{"formula": "Bi2SeTe2", "case": "sheet", "xc": "HSE06 hybrid DFT", "electron affinity [eV]": 4.5}
{"formula": "ordered Sn0.5Ge0.5Se0.5Te0.5", "case": "two-dimensional (2D) nanosheet", "xc": "DFT-LDA", "remark": "doubtful", "electron affinity [eV]": 4.5}